At the DFT (r2SCAN) level, the (11-21) surface of ScRuGe in P-62m (ending in RuGe over Sc and, on the other side, ending in 2 Ge over 2 Sc) shows a surface energy γ̄ (mean of top and bottom surfaces) of 1.80 J/m^2 and an average of the principal surface stresses (mean of both faces, tension positive) of 1.6 N/m. At the r2SCAN+rVV10 level, the (0001) face of Ca₅Sb₃ in #193 (2 Ca termination above Ca₃Sb₃) shows a workfunction of 2.82 eV. According to r2SCAN+rVV10, the (100) face of Bi₄Al₂Sr₃ in #15 (a half-occupied layer of Sr termination above Bi, from the bulk band edges) has an electron affinity (EA) of 1.61 eV. According to r2SCAN+rVV10 with HSE06 band edges, a Te antisite on the Se site in Ge₃TeSe₂ in #156 (growth environment in which the defect forms most readily, lattice site 1b (1/3, 2/3, 0.8)) has a formation energy (EF = Eg/2) of 0.13 eV. At the r2SCAN with HSE06 band edges level, a Na interstitial in Mo₄Na₃K₅O₁₆ in #1 (remark: further charges may be stable) shows a ZPL (h⁺ capture at q = 0) of 4.01 eV, a reorganisation energy λ for hole capture by a centre of charge 0 of 1.25 eV, an average phonon energy for hole capture in charge state 0 of 71 meV, a lower limit of the Huang-Rhys parameter for hole capture at q = 0 of 17.5, a classical energy barrier for hole capture by multiphonon emission at charge 0 of 1.52 eV and an Eem (radiative h⁺ capture, initial charge 0) of 2.76 eV. According to DFT (r2SCAN), fresnoite (TiBa₂Si₂O₈) has a calculated direct band gap of 4.46 eV. At the DFT (r2SCAN) level, a dilute Cu solute in WC-type NbN in P-6m2 (remark: it replaces Nb; with a chemical potential of -1.63 eV for the replaced atom) shows an enthalpy of solution from the pure element of 2.56 eV. According to DFT (r2SCAN), the (10-17) face of BiCaO₃ in #146 (Bi termination above O, from the bulk band edges) has an electron affinity (EA) of 3.64 eV.